compound & space group & method & largest single-site spin moment (m_max) [μB] & observed \\
\hline
LiAsCr4O8 & I-4m2 & vdW-DF & 2.670 & - \\
iron(II) orthosilicate (Fe2SiO4) & Fmm2 & GGA-PBE & 3.407 & Fe2SiO4 (fayalite, Pnma): ordered moment 3.88 μB (for Fe, 10 K, M1 site, canted, neutron diffraction) \\